{"compound": "V_O near the SiO2/Si(001) interface, model 3", "system": "5.6 Å into the amorphous SiO2 from interface 1", "method": "HISS", "remark": "one site in one model; a metastable level in HSE06; includes a wider rearrangement of the stack; the same calculation in HSE06 missed its lab check", "+2/+1 trap level above the silicon valence band edge [eV]": 1.35}
{"compound": "a Si vacancy near the interface of Si3N4 on Si(001)", "system": "9.3 Å into the Si from interface 1, at a site bonded to 4 Si", "method": "HISS", "remark": "one site in one model; one charge is only metastable; the same calculation in HSE06 missed its lab check", "+2/+1 trap level above the silicon valence band edge [eV]": -0.02}
{"compound": "oxygen vacancy with added sulfur near the interface between HfO2 and (001) silicon", "system": "0.3 Å into the amorphous HfO2 from interface 1, the upper (001) face of Si against HfO2", "method": "HISS", "remark": "one site in one model; a metastable level in HSE06; includes a wider rearrangement of the stack; the same calculation in HSE06 missed its lab check", "+2/+1 trap level above the silicon valence band edge [eV]": 1.32}
{"compound": "near-interface V_Si in the HfO2/SiO2/Si(110) gate stack", "system": "6.5 Å into the Si from interface 4, the lower (110) face of Si against SiO2, at a site bonded to 4 Si", "method": "HISS", "remark": "one site in one model; one charge is only metastable; a nearby site is lower; a lower state of another sort isn't counted; the same calculation in HSE06 missed its lab check", "+2/+1 trap level above the silicon valence band edge [eV]": -0.08}
{"compound": "near-interface La_Si in the Si4O5N2/Si(001) system", "system": "1.5 Å into the amorphous Si4O5N2 from interface 2, at a site bonded to 1 N + 3 O", "method": "TASK", "remark": "one site in one model; the same calculation in HSE06 missed its lab check", "0/-1 trap level above the silicon valence band edge [eV]": 0.29}